formula, symmetry, case, functional, result, lab value
RbNbO3, "R3m, no. 160", spin-unpolarized, r2SCAN+rVV10, volumetric mass density 5.56 g/cm3; cohesive energy of the solid 5.97 eV atom⁻¹, -
Ca2BiMnSe4, P4/mmm, -, r2SCAN+rVV10, volumetric mass density 5.40 g/cm3; ΔE vs. competing phases 154 meV/atom; cohesive energy of the solid 3.99 eV atom⁻¹; total DOS at the Fermi energy 0.26 per eV per atom, -
Ag2Be6GaAlO10, P-3m1, -, r2SCAN, volumetric mass density 5.07 g/cm3; ΔE vs. competing phases 38 meV/atom; cohesive energy of the solid 5.64 eV atom⁻¹, -
TiSnO4, Cmm2, -, r2SCAN, volumetric mass density 5.65 g/cm3; ΔE vs. competing phases 24 meV/atom; cohesive energy of the solid 5.79 eV atom⁻¹, -
Mn5Sc2S8, "I-4m2, no. 119", -, r2SCAN, volumetric mass density 3.00 g/cm3; ΔE vs. competing phases 141 meV/atom; cohesive energy of the solid 4.53 eV atom⁻¹, -
Ti3GeO8, P-4m2, -, r2SCAN+U, volumetric mass density 4.23 g/cm3; ΔE vs. competing phases 32 meV/atom, -
RbNiO2, "Pbca, no. 61", -, r2SCAN+U, volumetric mass density 4.56 g/cm3; ΔE vs. competing phases 56 meV/atom, -
tetragonal perovskite RbTaO3, -, -, r2SCAN, volumetric mass density 7.86 g/cm3; ΔE vs. competing phases 21 meV/atom; cohesive energy of the solid 6.28 eV atom⁻¹, -
Ga2Ti6O13, C2/m, -, r2SCAN, volumetric mass density 3.98 g/cm3; ΔE vs. competing phases 121 meV/atom; cohesive energy of the solid 6.27 eV atom⁻¹, -
BiSbS3, "C2/m, no. 12", -, r2SCAN+D4, volumetric mass density 5.40 g/cm3, -
Ba2PbSbO6, "R-3, no. 148", -, r2SCAN+rVV10, volumetric mass density 7.58 g/cm3; ΔE vs. competing phases -11 meV/atom; cohesive energy of the solid 4.99 eV atom⁻¹; total DOS at the Fermi energy 0.11 per eV per atom, -
ZnSc2S4, "Fd-3m, no. 227", -, r2SCAN, volumetric mass density 3.26 g/cm3; ΔE vs. competing phases 3 meV/atom; cohesive energy of the solid 4.90 eV atom⁻¹, -
Ca2TeF2, "P-3m1, no. 164", -, r2SCAN, volumetric mass density 3.91 g/cm3; ΔE vs. competing phases 133 meV/atom; cohesive energy of the solid 4.82 eV atom⁻¹, -
ZnGa2GeP4, "I-4, no. 82", -, r2SCAN, volumetric mass density 4.15 g/cm3; ΔE vs. competing phases 8 meV/atom; cohesive energy of the solid 3.47 eV atom⁻¹, -
La2AsBr2, R-3m, -, vdW-DF3-opt2, volumetric mass density 5.34 g/cm3; ΔE vs. competing phases -12 meV/atom; total DOS at the Fermi energy 0.36 per eV per atom, -
Sr2LaO3, "P-3m1, no. 164", -, r2SCAN+rVV10, volumetric mass density 5.93 g/cm3; ΔE vs. competing phases 45 meV/atom; cohesive energy of the solid 5.81 eV atom⁻¹; total DOS at the Fermi energy 0.22 per eV per atom, -
calcite-type GaBO3, -, -, r2SCAN, volumetric mass density 4.98 g/cm3; ΔE vs. competing phases -28 meV/atom; cohesive energy of the solid 5.85 eV atom⁻¹, -
FeCoNi2, "P4/mmm, no. 123", -, r2SCAN, volumetric mass density 8.79 g/cm3; ΔE vs. competing phases 194 meV/atom; total DOS at the Fermi energy 1.00 per eV per atom, -
La3Bi2Te3, I4/mmm, -, r2SCAN+rVV10, volumetric mass density 7.42 g/cm3; ΔE vs. competing phases 13 meV/atom; cohesive energy of the solid 4.71 eV atom⁻¹; total DOS at the Fermi energy 0.20 per eV per atom, -
Na2Cd3SnO6, "P3_112, no. 151", -, r2SCAN, volumetric mass density 6.55 g/cm3; ΔE vs. competing phases 4 meV/atom; cohesive energy of the solid 3.73 eV atom⁻¹, -
Nd4SbTe3, Pm-3m, -, r2SCAN+rVV10, volumetric mass density 7.03 g/cm3; ΔE vs. competing phases 3 meV/atom; total DOS at the Fermi energy 0.51 per eV per atom, -
BaLa2Si2O8, "C2/c, no. 15", -, r2SCAN, volumetric mass density 5.78 g/cm3; ΔE vs. competing phases 60 meV/atom; cohesive energy of the solid 6.64 eV atom⁻¹, -
MgSn3Sb4, Pm-3m, -, r2SCAN, volumetric mass density 6.37 g/cm3; ΔE vs. competing phases 104 meV/atom; cohesive energy of the solid 2.73 eV atom⁻¹; total DOS at the Fermi energy 0.60 per eV per atom, -
KBa2SnBiH2(CN2), P3m1, -, r2SCAN+rVV10, volumetric mass density 4.40 g/cm3; ΔE vs. competing phases 139 meV/atom; cohesive energy of the solid 3.93 eV atom⁻¹, -
MoFeSi, F-43m, -, r2SCAN+rVV10, volumetric mass density 7.22 g/cm3; ΔE vs. competing phases 129 meV/atom; cohesive energy of the solid 5.47 eV atom⁻¹, -
RbLaIn4I8, "P1, no. 1", -, r2SCAN+rVV10, volumetric mass density 5.10 g/cm3; ΔE vs. competing phases 43 meV/atom; cohesive energy of the solid 2.97 eV atom⁻¹, -
CuAlTe2, I-42d, -, r2SCAN, volumetric mass density 5.24 g/cm3; cohesive energy of the solid 3.43 eV atom⁻¹, density = 5.5 g/cm³ (chalcopyrite)
Ca5Sm2Rh, "R-3m, no. 166", -, r2SCAN, volumetric mass density 3.18 g/cm3; total DOS at the Fermi energy 1.06 per eV per atom, -
ScAl18N17, "P3m1, no. 156", -, r2SCAN, volumetric mass density 3.22 g/cm3; ΔE vs. competing phases 63 meV/atom; cohesive energy of the solid 5.69 eV atom⁻¹; total DOS at the Fermi energy 0.03 per eV per atom, -
Cu4Zn5Al, "R-3m, no. 166", -, r2SCAN, volumetric mass density 7.90 g/cm3; cohesive energy of the solid 2.77 eV atom⁻¹; total DOS at the Fermi energy 0.193 per eV per atom, -
stannite-type Cu2ZnSiTe4, -, -, r2SCAN+rVV10, volumetric mass density 5.80 g/cm3; ΔE vs. competing phases 11 meV/atom; cohesive energy of the solid 3.30 eV atom⁻¹, "density = 5.77 g/cm³ (stannite, 300 K, X-ray)"
Ru2GaGe, "Fm-3m, no. 225", -, r2SCAN+rVV10, volumetric mass density 10.70 g/cm3; ΔE vs. competing phases -3 meV/atom; cohesive energy of the solid 5.44 eV atom⁻¹; total DOS at the Fermi energy 0.47 per eV per atom, -